First-principles data

Mo(110) surface step *Mo(acac)2 + *O → *Mo(CH3C(O)CC(CH3)O)(acac) + *OH, acac: acetylacetonate / rev-vdW-DF2 (remark: the barrier may be too low, as DFT didn't follow the whole path) / breaking C-H bond distance at the TS 1.63 angstrom / forming H-O bond distance at the TS 1.10 angstrom / TS imaginary mode frequency with a frozen slab (absolute value) 387 cm^-1 / transition-state net Bader charge of the adsorbate -3.07 e / ΔE_ZPE‡ for the forward reaction -0.12 eV
the gas-phase dissociative electron attachment e⁻ + MgCl(NEt2) → MgCl + NEt2⁻ / r²SCAN-D4//ωB97X-D3(BJ) (remark: not checked against measurements) / E_th (thermochemical, 0 K) 2.15 eV
otherwise hydrogen-covered GaN(0001) surface, reaction SiH2(g) + NH2* → NH(SiH3)* (insertion in a surface bond) at a surface Ga atom, H-covered to 0.75 monolayer, next to an H-covered Ga, 1.05 nm² periodic surface cell / transition-state theory on rev-vdW-DF2//r²SCAN+rVV10 (remark: not checked against measurements; a higher saddle may lie on the way; the surface rearranged as it relaxed) / log10 k_ads→TS (k in s⁻¹) at 700 °C -1.0 / log10 k_ads→TS (k in s⁻¹) at 900 °C 1.6 / log10 k_ads→TS (k in s⁻¹) at 1100 °C 3.5
benzotriazole adsorbed on amorphous SiO2 with 4.1 F per nm², coverage 0.69 per nm², intact / r²SCAN+rVV10 (remark: one small patch, and a learned potential made the glass; the surface is metastable, as it has a lower form) / slab deformation energy 0.18 eV / adsorbate deformation energy 0.01 eV / interaction energy between the distorted adsorbate and distorted surface -1.03 eV / dispersion component of the adsorption energy from the nonlocal correlation functional -0.43 eV
wurtzite BeO, boron substitutional on beryllium, most favourable atomic arrangement for each defect charge / HSE06 hybrid DFT (remark: not checked against measurements) / algebraically smallest eigenvalue of P_ij, the elastic dipole tensor, in the -1 charge state with E_F at the valence-band edge (positive if the crystal expands) 1.3 eV / intermediate principal value of the elastic dipole tensor (positive = expansive) for charge state -1, Fermi level at the VBM 4.8 eV / largest principal elastic dipole component, q = -1, Fermi level referenced to and set at the VBM (positive sign for lattice dilation) 17.2 eV
CH3N(CH3)CHO* + O* → CH3N(CH3)CO* + OH* on Cu(111) / r²SCAN+rVV10//rev-vdW-DF2 (remark: not checked against measurements) / ΔE_rxn (species adsorbed separately) -0.28 eV
free pair of neutral oxygen and rhenium atoms, lowest-energy electronic solution found, vs. two non-interacting atoms / scalar-relativistic r²SCAN (remark: not checked against measurements) / interatomic potential at 0.2 Å 9377.6 eV / interatomic potential at 0.25 Å 5750.4 eV / interatomic potential at 0.3 Å 3729.2 eV / interatomic potential at 0.35 Å 2484.8 eV / interatomic potential at 0.4 Å 1709.1 eV / interatomic potential at 0.45 Å 1212.7 eV
pseudomorphic zinc on rhodium (100) / r²SCAN+rVV10 (remark: this method missed its lab check on wetting) / per-atom energy of deposited monolayer 1 relative to the unstrained bulk metal (negative if the film wets the substrate) -1.13 eV / ΔE per atom for adding monolayer 2 from unstrained bulk metal 0.07 eV / ΔE per atom for adding monolayer 3 from unstrained bulk metal 0.05 eV / formation energy of the first monolayer per unit area, from the bulk metal and the bare substrate -2.53 J/m² / first-layer binding energy per atom with respect to isolated gas-phase atoms (positive if bound) 2.82 eV / energy of the substrate-capped first monolayer relative to the uncapped overlayer, per film atom 0.55 eV
the reaction CH3OH* + Cl* → CH3O* + HCl* on Ru(0001) / optB88-vdW//rev-vdW-DF2 (remark: not checked against measurements) / ΔE_rxn (species adsorbed separately) 1.28 eV
solid Ti(C6H8N)(NMe2)2Cl (C6H8N has SMILES Cc1ccc(C)[n-]1), molecular crystal, SG P21/c, 4 f.u./primitive cell / rev-vdW-DF2 / average length of the Ti–Cl bonds 2.324 angstrom / average length of the Ti–N bonds 2.028 angstrom / average length of the Ti–C bonds 2.407 angstrom / shortest Cl···H contact between neighbouring molecules 2.69 angstrom / shortest C···H contact between neighbouring molecules 2.72 angstrom / shortest N···H contact between neighbouring molecules 2.68 angstrom
fourth transition state in the aqueous cleavage of the Si-N bond of SiF3-NH2 (a cluster model of silicon nitride) by acid hydrolysis with H3O⁺, 3 further explicit waters, etchant at 1 mol/L, associative path; at this point: Si-N breaks and 3 H transfers / ωB97M-V/SMD//B3LYP-D4 / WBI of the Si–N bond to the leaving group 0.08 / intrinsic atomic orbital (IAO) charge on the Si center 2.12 e / intrinsic atomic orbital (IAO) charge of the departing nitrogen -0.86 e
amorphous In-Ga-Zn oxide (In:Ga:Zn = 3:1:1), In atom (neighbours O at 2.11, 2.12, 2.15 and 2.16 Å; nearest metal Zn at 3.28 Å; 2.1 Å from the defect) with the most spin in its sphere at an O vacancy holding one H (charge 0; as H on metal; the missing O was bonded to 3 In; nearest metals In at 2.0 Å, In at 2.1 Å, In at 2.1 Å, Ga at 3.5 Å and In at 3.8 Å) / r2SCAN meta-GGA (remark: not checked against measurements; a learned potential made the glass; it may ionize in a larger cell; this method's Ga and In couplings were 30 to 70% too small in two measured radicals; the isotropic part lacks core polarization; this form is never the stable one in HSE06) / isotropic part of the ¹¹⁵In hyperfine tensor 4511 MHz / smallest-magnitude principal value of the ¹¹⁵In hyperfine tensor 4441 MHz / ¹¹⁵In HFCC (intermediate-magnitude principal component) 4445 MHz / principal value of A(¹¹⁵In) with the largest magnitude 4648 MHz
gas-phase NO⁺ formation via e⁻ + Co(CO)(NO)(OH2) → Co(CO)(OH2) + NO⁺ + 2e⁻ / r²SCAN-D4//ωB97X-D3(BJ) (remark: not checked against measurements) / E_th (thermochemical, 0 K) 11.85 eV
AuMg3 (space group P63/mmc), DFT-r2SCAN optimised crystal structure / LAK + Boltzmann transport with a constant relaxation time (remark: the same calculation in r2SCAN missed its lab check on Hall coefficients for a constant mean free path) / 295 K ordinary Hall coeff. (low field, B along a, − for electrons, + for holes) 2.52 ×10⁻¹⁰ m³/C / initial slope dρ_H/dB of the ordinary Hall resistivity at 295 K for B ∥ c (negative if electron-like) 2.07 ×10⁻¹⁰ m³/C / direction-averaged ordinary low-field Hall coefficient R_H at 295 K (negative for electrons) 2.37 ×10⁻¹⁰ m³/C
oxygen vacancy near the a-Al2O3/a-SiO2 interface, at a depth of 5.2 Å in amorphous Al2O3 from interface 1, 4-fold coordinated by Al / HISS (remark: one site in one model; a nearby site is lower; a lower state of another sort isn't counted; includes a wider rearrangement of the stack; a lower structure may be missing; the same calculation in HSE06 missed its lab check) / +2/0 CTL referenced to the VBM of amorphous Al2O3 4.97 eV
Cu substituting for Si at the Σ5 (210)[001] symmetric tilt grain boundary in diamond-cubic Si, substituting for Si 3.0 Å from the boundary plane, charge 0, one solute atom per 0.99 nm² / r2SCAN meta-GGA (remark: not checked against measurements) / energy of the segregated solute minus that of the solute on a substitutional site in bulk Si -0.12 eV
free pair of neutral fluorine and technetium atoms, energies in the center-of-mass system, collision at zero impact parameter, lowest state found / scalar-relativistic CCSD(T) (remark: not checked against measurements) / minimum approach distance at an energy of 1 eV 1.441 angstrom / minimum approach distance at an energy of 3 eV 1.389 angstrom / minimum approach distance at an energy of 10 eV 1.257 angstrom / minimum approach distance at an energy of 30 eV 1.074 angstrom / minimum approach distance at an energy of 100 eV 0.848 angstrom / minimum approach distance at an energy of 300 eV 0.657 angstrom
FE KNbO3 (tetragonal, P4mm, (001) orientation) between the Co-terminated faces of two CoAl(001) electrodes shorted together, t_FE = 17 cation layers, NbO2-terminated, CoAl (CsCl type) strained to the FE lattice, sharp interfaces, single domain, layer index starting at the interface at the tail of P / r²SCAN+rVV10 (remark: not checked against measurements) / out-of-plane component of the cation–anion relative polar displacement for cation layer 7 0.10 angstrom / out-of-plane component of the cation–anion relative polar displacement for cation layer 8 0.05 angstrom / out-of-plane component of the cation–anion relative polar displacement for cation layer 9 0.10 angstrom / out-of-plane component of the cation–anion relative polar displacement for cation layer 10 0.05 angstrom / out-of-plane component of the cation–anion relative polar displacement for cation layer 11 0.10 angstrom / out-of-plane component of the cation–anion relative polar displacement for cation layer 12 0.05 angstrom
vitreous Hf2Si2O5N2, reaction Si-O + HF → Si-F + H-O of one molecule with one Si-O bond, attack on Si bonded to 2 O and 2 N at one representative 1.68 Å bond, displacing O bonded to 1 Si and 2 Hf at 92° and 127° to the breaking bond / r²SCAN on r²SCAN+rVV10 geometries (remark: barely checked against measurements; a learned potential made the glass; other bonds change too; probably about 0.2 eV too low, to judge by coupled cluster on molecules; the search is unsure in glasses with a metal; the highest of 2 saddles; the attacked bond doesn't fully break; a higher saddle may lie on the way) / TS energy (relative to the isolated molecule and bare glass) 0.95 eV / E_act with respect to the molecule's most favorable state next to the bond 1.19 eV
amorphous Si2N2O substrate exposing 1.7 NH2, 3.4 OH and 3.4 NH sites per square nanometer, reaction OH* + BuSH → SBu* + H2O (BuSH = butanethiol), simulation cell cross-section 1.18 nm² / ωB97M-V//r²SCAN+rVV10 (remark: r2SCAN+rVV10 missed its lab check on barriers; its edge-sharing tetrahedra may be unusually reactive; one patch of a glass that a learned potential made; the slab has a lower form) / activation barrier from the adsorbed state 1.57 eV / ΔE‡ relative to the separated reactants 0.84 eV
low-density non-crystalline InGaZnO4 (mass density 5.53 g/cm³), In atom (bonded to 5 O; 2.48 Å from the defect) at an O vacancy (charge +2; the missing O was bonded to 1 In, 1 Ga and 1 Zn; nearest metals Zn at 2.4 Å, In at 2.5 Å, Ga at 2.7 Å, Zn at 3.0 Å and In at 3.2 Å) / HSE06 on r²SCAN geometries (remark: such values missed their lab check, which had only other elements; a learned potential made the glass) / C_Q(¹¹⁵In) -317 MHz
oxygen interstitial defect in a-In-Ga-O, In/Ga = 2/1, site relaxing to a peroxide at q = 0, first O: d(O–In) = 2.26, 2.35 Å, second O: d(O–Ga) = 1.93 Å, d(O–In) = 2.21, 2.40 Å / HSE06 hybrid DFT (remark: a learned potential made the glass; not checked against measurements, and a related check on crystals missed; the RPA puts such levels lower in energy; one site in one model; includes a lasting rearrangement of the glass) / E_CBM - E(0/-2) 1.19 eV
the gas-phase reaction SnEt4 → SnEt3 + Et / a collision-limit estimate on CCSD(T)//PBE0-D3(BJ) (remark: not checked against measurements) / upper-bound log10 k(p→∞) at 200 °C, with k in s⁻¹ -10.0 / upper-bound log10 k(p→∞) at 300 °C, with k in s⁻¹ -4.7 / upper-bound log10 k(p→∞) at 400 °C, with k in s⁻¹ -1.0
4H-CSi (space group P63mc), manganese substitutional on silicon, Si(k) site, total magnetization 3 μ_B (q = 0) and 4 μ_B (q = -1) / HSE06 hybrid DFT (remark: from an extrapolated curve; such barriers missed their lab check, and real ones can be far lower) / classical activation energy for electron capture at charge 0, from the CC diagram 0.98 eV / E_b,p (classical, CC diagram, q = -1 before capture) 1.18 eV